{"formula": "In₆Te₃SeS₂", "case": "2D sheet", "xc": "DFT (LDA)", "remark": "doubtful", "valence band maximum below the vacuum level [eV]": 5.8}
{"formula": "HfTi3S7Se", "sg": "P3m1", "case": "at 4.5 GPa", "xc": "optB88-vdW", "density of states N(E) averaged over approximately E_F ± 0.4 eV [states/eV per atom]": 0.204}
{"formula": "HgGeSeTe", "sg": "P4/mmm, tetragonal", "xc": "PET-OMat-S (machine-learned potential)", "c44 [GPa]": 14.68, "Poisson's ratio (Voigt–Reuss–Hill average)": 0.314, "longitudinal wave speed c_L in a polycrystal [km s⁻¹]": 3.321, "v_t (polycrystal) [km s⁻¹]": 1.729, "elastic Debye temperature θ_D [K]": 193.7}
{"formula": "CsB₂VO₆", "sg": "Pmn2₁, orthorhombic", "xc": "PBE+U", "V/N [Å³/atom]": 16}
{"formula": "ordered Ni₂Si₀.₅Ge₀.₅", "sg": "P6̄m2, hexagonal", "case": "at the lattice parameters of Pd₄SiGe", "xc": "DFT-PBEsol", "average nearest-neighbor distance [Å]": 2.501, "first-shell ⟨d⟩ at the Ni site [Å]": 2.734}
{"formula": "TiGeC₂", "sg": "P6₃mc, hexagonal", "case": "+1.6% equibiaxial strain in (0001)", "xc": "DFT (LDA)", "remark": "without LO-TO splitting", "top zone-centre optical mode [cm^-1]": 759}
{"formula": "CoMnSb", "sg": "I-4m2", "xc": "vdW-DF-cx", "remark": "not the ground state", "density of states N(E) averaged over approximately E_F ± 0.4 eV [states/eV per atom]": 0.875, "largest local magnetic moment (spin contribution) [μB]": 3.216}
{"formula": "Hf₂V₂Si₃Ge", "sg": "Pm, monoclinic", "xc": "DFT-r2SCAN", "theoretical band-gap energy [eV]": 0.0}